compound  symmetry  case  functional  remark  result
hexagonal AgPdO2  P63/mmc, no. 194  -  r²SCAN  -  density of states within about 0.2 eV of the Fermi energy 0.753 states/eV per atom
Mg2ZnSeTe2  I-4m2  -  HISS  -  average volume per atom 29.3 Å³ per atom
hexagonal WSSe  P-6m2, no. 187  +1.2% [1-100]/[0001] shear strain  rVV10  -  lowest zone-center optical phonon frequency (negative if imaginary) 22.27 1/cm
trigonal LiScSe2  P-3m1, no. 164  -  HSE  -  enthalpy of formation -1.81 eV/atom
tetragonal AgIrTi4  P4/mmm, no. 123  at p = 2 GPa  r2SCAN+SOC  -  average volume per atom 16.1 Å³ per atom
tetragonal SnIn2F4  I4/mmm, no. 139  -  DFT-LDA  without LO-TO splitting  ω_max(Γ) 338 1/cm
ScNiRh2B2  Cccm  -  r2SCAN-L  doubtful: the cell and its end members may not have kept one structure  mixing energy relative to ScRh3B2 and ScNi3B2 in the P6/mmm structure 9.296 meV/atom
wurtzite ZnSe  -  +5.4% [11-20]/[1-100] shear strain  TPSS  -  strain energy 5.364 meV/atom; shearing stress (τ) 1.363 GPa